Compound & Symmetry & Functional & Remark & Result \\
\hline
triclinic Rb(O$_{2}$)$_{4}$F$_{6}$ & P$\bar{1}$, #2 & r²SCAN+rVV10 & - & formation energy -0.48 eV per atom \\
hexagonal niobium molybdenum selenide (NbMoSe$_{4}$) & P$\bar{6}$m2, #187 & r²SCAN+rVV10 & - & elastic tensor component C$_{11}$ 167 GPa; elastic tensor component C$_{12}$ 49.8 GPa; elastic tensor component C$_{13}$ 10.8 GPa; elastic tensor component C$_{33}$ 49.2 GPa; elastic tensor component C$_{44}$ 11.4 GPa \\
RbFeZrSe3 & P21/m & HSE06 & - & calculated band-gap energy 0.92 eV \\
Mg3Au3Zn2 & Immm & r2SCAN & metallic, and in good metals electrons carry most of the heat & bulk modulus divided by modulus of rigidity 4.45; P-wave velocity V$_{P}$ 3.39 km/s; transverse speed of sound 1.41 km/s; Debye velocity 1.59 km/s; Debye temp. 185 K; minimum lattice thermal conductivity κ$_{min}$ 0.53 W/(m·K) \\
monoclinic V-Mn-Ga compound V$_{2}$Mn$_{2}$Ga & Pm, #6 & r2SCAN & - & formation energy -0.26 eV per atom \\
tetragonal Cu-Ag compound Cu$_{3}$Ag & P4/mmm, #123 & r2SCAN & - & ε″ (interband, 0.5 eV) 21; ε″ (interband, 0.75 eV) 9.7; ε″ (interband, 1 eV) 3.2; ε″ (interband, 1.25 eV) 1.5; ε″ (interband, 1.5 eV) 1.0; ε″ (interband, 2 eV) 5.5 \\
rhombohedral Y-Co-Ni compound Y$_{2}$Co$_{2}$Ni$_{15}$ & R$\bar{3}$m, #166 & r2SCAN & - & unscreened plasma frequency 3.12 eV; rms Fermi velocity ⟨v_F²⟩^(1/2) 2.11 ×10⁵ m/s; product of resistivity and mean free path 15.7 ×10⁻¹⁶ Ω m²; minimum plasma energy ħω_p 3.10 eV; max. plasma freq. 3.13 eV; ρ$_{0λ}$ along the best axis 15.4 ×10⁻¹⁶ Ω m² \\
C₁₀H₁₀LiNO₃ & C2, #5 & r²SCAN+rVV10 & - & 1s orbital population per H atom (occupied states) 0.7; occupied H 1s band center relative to the valence band maximum -6.00 eV \\
pentlandite-type Co$_{8}$PdS$_{8}$ & - & r2SCAN & - & net magnetic moment μ 0.00 μ_B/atom \\
orthorhombic Ti-Fe-Al compound TiFeAl & Cmcm, #63 & r2SCAN & - & Curie temperature (Tc) 732 K; T$_{MF}$ 1070 K; Θ$_{CW}$ 1070 K; magnon bandwidth W 759 meV \\
trigonal rubidium sodium rhodium fluoride (Rb$_{3}$Na$_{2}$RhF$_{9}$) & P$\bar{3}$m1, #164 & HSE06 & - & calculated smallest direct gap 1.67 eV \\
monoclinic aluminum chromium oxide (Al$_{3}$CrO$_{6}$) & Pc, #7 & r²SCAN+U & - & ΔE to next VB (same spin) 0.00 eV \\
monoclinic Mg-Sn-Bi compound Mg$_{4}$SnBi & C2/m, #12 & r2SCAN & - & spectral reflectance R(λ) at 450 nm 53 %; spectral reflectance R(λ) at 550 nm 44 %; spectral reflectance R(λ) at 633 nm 41 %; spectral reflectance R(λ) at 650 nm 41 % \\
orthorhombic Sr-Ag-Al compound Sr$_{2}$Ag$_{2}$Al & Fdd2, #43 & r2SCAN & - & 4d orbital population per Ag atom (occupied states) 9.9; centroid of the occupied Ag 4d PDOS (E$_{F}$ = 0) -5.21 eV; 3p orbital population per Al atom (occupied states) 3.2; centroid of the occupied Al 3p PDOS (E$_{F}$ = 0) -1.81 eV \\
triclinic C$_{8}$H$_{7}$NO$_{4}$S & P$\bar{1}$, #2 & r²SCAN+SOC & - & valence-band spin splitting Δ$_{v}$ 0.00 meV; linear spin-splitting coefficient for holes 0.00 eV Å; energy separation of the spin-split conduction bands 0.00 meV; coefficient α of the linear-in-k spin splitting in the conduction band 0.00 eV Å \\
CsScCl2F2 & P4/mmm & r²SCAN+rVV10 & - & in-plane electron effective mass m*$_{ab}$ 1.9 m₀; electron effective mass along [001] 37 m₀ \\